Crystal	Symmetry	Functional	Calculated band gap [eV]	experiment
Sc2Se3	R-3c	GW (G0W0 from r2SCAN)	2.41	Sc2Se3 (Fddd): band gap = 2.13 eV